Cl–H bond scission in HCl* to give Cl* and H* on Si-terminated tetragonal MoSi₂(112) in the presence of 9.7 preadsorbed N per nm², 1.24 nm² cell by r2SCAN+rVV10//rev-vdW-DF2 (remark: the same calculation in rev-vdW-DF2 missed its lab check on clean surfaces' barriers; the layer has a lower arrangement that the search missed; the barrier may be too high, as the path starts above the reactants' lowest state; the surface itself rearranges; may include a further rebuilding of the surface) -> transition-state energy relative to the gas-phase reactant 0.21 eV, change in apparent activation energy relative to the clean surface, both measured from the gas phase 0.26 eV
the reaction SiHI3* → SiI3* + H* on Si-terminated CoSi2(111) by RPBE//rev-vdW-DF2 (remark: the saddle is mainly another motion than the bond's breaking) -> transition-state energy relative to the gas-phase reactant 0.75 eV
surface reaction *HBr → *Br + *H on the Mo(110) surface already carrying 6.2 bromine atoms per nm², 1.12 nm² cell by optB88-vdW//rev-vdW-DF2 (remark: the same calculation in rev-vdW-DF2 missed its lab check on clean surfaces' barriers; any barrier to entering the layer is left out; the saddle is mainly another motion than the bond's breaking) -> transition-state energy relative to the gas-phase reactant -0.43 eV
the reaction SiH3N(CH3)2* → SiH2N(CH3)2* + H* on Si-terminated IrSi(011) (axes b < a < c) by r2SCAN+rVV10//rev-vdW-DF2 (remark: the same calculation in rev-vdW-DF2 missed its lab check; it probably has a faster way to split; the saddle is mainly another motion than the bond's breaking) -> transition-state energy relative to the gas-phase reactant -1.68 eV
reaction Rh(acac)(cod)* → Rh(CH3C(O)CHC(CH2)O)(cod)* + H* on Rh(111) precovered with 10.2 Si per nm², 1.57 nm² cell, acac: acetylacetonate, cod: 1,5-cyclooctadiene by RPBE//rev-vdW-DF2 (remark: the barrier may be far too high, as the path may not begin at the reactant's lowest pose; only an estimate, as no saddle converged) -> transition-state energy relative to the gas-phase reactant 0.10 eV
BH₂N(C(CH₃)(NCH₃))(CH₃)* → Me-amd* + BH₂* on the Ir(111) surface, Me-amd: N,N'-dimethylacetamidinate by r2SCAN+rVV10//rev-vdW-DF2 (remark: the same calculation in rev-vdW-DF2 missed its lab check; only an estimate, as no saddle converged; further bonds break past the saddle) -> transition-state energy relative to the gas-phase reactant -2.75 eV
RuO₄(ads) → RuO₃(ads) + O(ads) on Ru(0001) at a CO precoverage of 5.9 nm⁻², 1.02 nm² cell by optB88-vdW//rev-vdW-DF2 (remark: the same calculation in rev-vdW-DF2 missed its lab check on clean surfaces' barriers) -> transition-state energy relative to the gas-phase reactant -3.93 eV
decomposition of SiCl₃N(CH₃)₂* into N(CH₃)₂* + SiCl₃* on the Si-terminated (021) facet of TiSi₂ in the C49 structure (cell axes a < c < b) by RPBE//rev-vdW-DF2 (remark: only an estimate, as no saddle converged) -> transition-state energy relative to the gas-phase reactant 2.18 eV
reaction Zn(Me-amd)(C2H5)* → Zn(Me-amd)* + C2H5* on Cu(111), Me-amd: N,N'-dimethylacetamidinate by optB88-vdW//rev-vdW-DF2 (remark: the same calculation in rev-vdW-DF2 missed its lab check; only an estimate, as no saddle converged; a reactant or product has no intact minimum) -> transition-state energy relative to the gas-phase reactant -1.10 eV
the reaction cyclo[C(CH2CH3)CH2CH2CH2CH]* → cyclo[C(CH2CH3)CH2CH2CHCH]* + H* on Co(0001) by RPBE//rev-vdW-DF2 -> transition-state energy relative to the gas-phase reactant 1.12 eV